Simulation summary

r²SCAN+SOC gives hexagonal Ti$_6$SnBi$_2$ (space group P-62m) a formation energy from the elements of -0.18 eV per atom. PBEsol gives tetragonal La$_2$CdZnAs$_2$O$_2$ (space group P-4m2) a calculated direct band gap of 0.794 eV. r2SCAN gives trigonal LiAcFeH$_6$ (space group P3m1) (uniaxial strain ε = -1.5% along [0001]) a calculated E$_{gap}$ of 1.09 eV. r2SCAN predicts that tetragonal V$_2$Ru$_3$ (space group I4/mmm) has a lattice parameter a of 2.987 angstrom, a lattice constant c of 15.27 angstrom, a mass density of 9.874 g/cc and an avg. NN distance r$_{NN}$ of 2.502 angstrom.